{"formula": "In3AlAs4", "sg": "P-43m", "case": "B_As, an ordered alloy", "xc": "DD-RSH-CAM", "0–0 transition energy for electron capture starting from charge state -1 [eV]": 0.65, "relaxation energy for electron capture in charge state -1 [eV]": 0.22, "avg. phonon energy (e⁻ capture at q = -1) [meV]": 30, "lower limit on the Huang–Rhys factor for electron capture by a center of charge -1": 7.4, "classical barrier for nonradiative electron capture in the -1 charge state [eV]": 0.21, "vertical emission energy for radiative electron capture by the -1 state [eV]": 0.43}
{"formula": "α-arsenic triselenide", "case": "C_As, on the 4e site with 3 Se neighbours at a mean 2.42 Å", "xc": "hybrid DFT (HSE06)", "remark": "not checked against measurements", "zero-phonon line (ZPL) for hole capture at q = -1 [eV]": 1.49, "Franck–Condon shift for hole capture at charge -1 [eV]": 0.20, "average vibrational quantum for hole capture by a center of charge -1 [meV]": 36, "classical hole capture barrier (q = -1) [eV]": 2.12, "peak emission energy E_em for hole capture at charge -1 (if radiative) [eV]": 1.29, "emission bandwidth at 300 K for hole capture by a center of charge -1 [eV]": 0.26}
{"formula": "hafnium oxide (HfO2)", "sg": "P42/nmc", "case": "Fe_i", "xc": "hybrid DFT (HSE06)", "remark": "a lower state may be missing; this method missed its lab check on levels", "zero-phonon line (ZPL) for hole capture at q = +1 [eV]": 3.52, "Franck–Condon shift for hole capture at charge +1 [eV]": 0.91, "average vibrational quantum for hole capture by a center of charge +1 [meV]": 66, "classical hole capture barrier (q = +1) [eV]": 1.86, "peak emission energy E_em for hole capture at charge +1 (if radiative) [eV]": 2.60, "emission bandwidth at 300 K for hole capture by a center of charge +1 [eV]": 0.62}
{"formula": "zinc-blende GeSi", "sg": "F-43m", "case": "Fe on Si's site", "xc": "DD-RSH-CAM", "remark": "this method missed its lab check on levels", "0–0 transition energy for electron capture starting from charge state 0 [eV]": 0.52, "relaxation energy for electron capture in charge state 0 [eV]": 0.07, "vertical emission energy for radiative electron capture by the 0 state [eV]": 0.45, "PL FWHM (300 K, electron capture, initial charge 0) [eV]": 0.14}
{"formula": "InAl7N8", "sg": "Cm", "case": "Cd on Al's site, an ordered alloy, on the 2a site with 4 N neighbours at a mean 1.91 Å", "xc": "DD-RSH-CAM", "remark": "a lower state may be missing; this method missed its lab check on levels", "0–0 transition energy for electron capture starting from charge state 0 [eV]": 3.78, "relaxation energy for electron capture in charge state 0 [eV]": 0.62, "avg. phonon energy (e⁻ capture at q = 0) [meV]": 74, "lower limit on the Huang–Rhys factor for electron capture by a center of charge 0": 8.4, "classical barrier for nonradiative electron capture in the 0 charge state [eV]": 4.04, "vertical emission energy for radiative electron capture by the 0 state [eV]": 3.16}
{"formula": "MgAl2O4 spinel", "sg": "Fd-3m", "case": "Na on Mg's site", "xc": "DD-RSH-CAM", "remark": "a lower state may be missing; this method missed its lab check on levels", "0–0 transition energy for electron capture starting from charge state 0 [eV]": 6.71, "relaxation energy for electron capture in charge state 0 [eV]": 1.63, "avg. phonon energy (e⁻ capture at q = 0) [meV]": 81, "lower limit on the Huang–Rhys factor for electron capture by a center of charge 0": 20.1, "classical barrier for nonradiative electron capture in the 0 charge state [eV]": 3.97, "vertical emission energy for radiative electron capture by the 0 state [eV]": 5.08}
{"formula": "gallium antimonide-I", "case": "Cr_Ga", "xc": "r²SCAN+rVV10 with HSE06 band edges", "remark": "an unsure finite-size correction; this method missed its lab check on levels", "zero-phonon line (ZPL) for hole capture at q = -1 [eV]": 0.46, "Franck–Condon shift for hole capture at charge -1 [eV]": 0.09, "emission bandwidth at 300 K for hole capture by a center of charge -1 [eV]": 0.16}
{"formula": "ZnTe", "sg": "F-43m", "case": "Hf on Zn's site", "xc": "r²SCAN+rVV10 with HSE06 band edges", "0–0 transition energy for electron capture starting from charge state +2 [eV]": 1.32, "relaxation energy for electron capture in charge state +2 [eV]": 0.15, "avg. phonon energy (e⁻ capture at q = +2) [meV]": 19, "lower limit on the Huang–Rhys factor for electron capture by a center of charge +2": 8.0, "classical barrier for nonradiative electron capture in the +2 charge state [eV]": 2.27, "PL FWHM (300 K, electron capture, initial charge +2) [eV]": 0.21}
{"formula": "zincblende aluminum antimonide", "case": "As_i", "xc": "DD-RSH-CAM", "remark": "a lower state may be missing; a charge may not be stable; this method missed its lab check on levels", "0–0 transition energy for electron capture starting from charge state 0 [eV]": 1.07, "relaxation energy for electron capture in charge state 0 [eV]": 0.16, "avg. phonon energy (e⁻ capture at q = 0) [meV]": 32, "lower limit on the Huang–Rhys factor for electron capture by a center of charge 0": 5.0, "classical barrier for nonradiative electron capture in the 0 charge state [eV]": 1.30, "vertical emission energy for radiative electron capture by the 0 state [eV]": 0.91}
{"formula": "tetragonal rutile tin dioxide", "case": "N_i", "xc": "DD-RSH-CAM", "remark": "a lower state may be missing; this method missed its lab check on levels", "0–0 transition energy for electron capture starting from charge state +3 [eV]": 2.23, "relaxation energy for electron capture in charge state +3 [eV]": 1.81, "avg. phonon energy (e⁻ capture at q = +3) [meV]": 101, "classical barrier for nonradiative electron capture in the +3 charge state [eV]": 0.02}
{"formula": "wurtzite CdSe", "sg": "P63mc", "case": "Sb on Se's site", "xc": "DD-RSH-CAM", "remark": "this method missed its lab check on levels", "0–0 transition energy for electron capture starting from charge state 0 [eV]": 0.91, "relaxation energy for electron capture in charge state 0 [eV]": 0.40, "avg. phonon energy (e⁻ capture at q = 0) [meV]": 18, "lower limit on the Huang–Rhys factor for electron capture by a center of charge 0": 22.9, "classical barrier for nonradiative electron capture in the 0 charge state [eV]": 0.16, "vertical emission energy for radiative electron capture by the 0 state [eV]": 0.50}
{"formula": "YAl3N4", "sg": "Cm", "case": "Co_Y, an ordered alloy", "xc": "DD-RSH-CAM", "remark": "this method missed its lab check on levels", "zero-phonon line (ZPL) for hole capture at q = -1 [eV]": 2.20, "Franck–Condon shift for hole capture at charge -1 [eV]": 0.74, "average vibrational quantum for hole capture by a center of charge -1 [meV]": 82, "lower limit on the Huang–Rhys factor for hole capture by a center of charge -1": 9.0, "classical hole capture barrier (q = -1) [eV]": 0.72, "peak emission energy E_em for hole capture at charge -1 (if radiative) [eV]": 1.46}